compound	case	method	tail gauche bond count [per cell]	average number of bonds between adsorbate and surface, N_b [per molecule]	length of the bond between the molecule's nitrogen atom and the surface zinc atom [Å]
bare wurtzite ZnO(10-10)	ordered monolayer of the amine C10H6F17N (R-NH2 → RNH2*, R = 1H,1H,2H,2H-perfluorodecyl), 1.99 molecules per nm², 1 per cell	rev-vdW-DF2	0	1	2.07